DFT-r2SCAN predicts that Fe23B3C3 (space group R3m) has a calculated bandgap of 0.0 eV.
r²SCAN+U+rVV10 gives WICl2 (space group Cmcm) a mass density of 5.35 g/cm3 and an energy above the convex hull of competing phases of 78 meV per atom.
DFT-r2SCAN gives Tl2HgF6 (space group P4mm) an average volume per atom of 20 A^3/atom.
r²SCAN+U predicts that Al8V5O20(PO4)3 (space group P1) has a magnetic moment of 0.0 μB/atom.
DFT-HSE06 predicts that BaMg2Ga2N4 (space group Cm) has a calculated bandgap of 3.1 eV.
r²SCAN+U predicts that Cs4InCrCl8 (space group Cmmm) has a magnetic moment of 0.0 μB/atom.
DFT-r2SCAN predicts that Cs2Zn3N2S (space group P-1) has a mass density of 4.26 g/cm3 and a crystal binding energy relative to isolated atoms of 2.69 eV/atom.
DFT-r2SCAN predicts that LaTiNbO6 (space group Cm) has a formation energy per atom of -3.4 eV/atom.